Compound, Case, Functional, Remark, Harmonic wavenumber ν̃ of the 7th highest guest mode in a rigid glass matrix [cm^-1], Harmonic wavenumber ν̃ of the 8th highest guest mode in a rigid glass matrix [cm^-1], Harmonic wavenumber ν̃ of the 9th highest guest mode in a rigid glass matrix [cm^-1], Harmonic wavenumber ν̃ of the 10th highest guest mode in a rigid glass matrix [cm^-1], Harmonic wavenumber ν̃ of the 11th highest guest mode in a rigid glass matrix [cm^-1], Harmonic wavenumber ν̃ of the 12th highest guest mode in a rigid glass matrix [cm^-1]
SiO2 in the amorphous state, "one CH4 molecule, at the TS, bottleneck of one cell, ring = 7 Si + 7 O, d(bottleneck center–nearest atom) = 2.02 Å in the unperturbed host, guest–host d_min = 1.96 Å for H···O", r2SCAN+rVV10, a learned potential made the glass, 1360, 1350, 1300, 440, 350, 320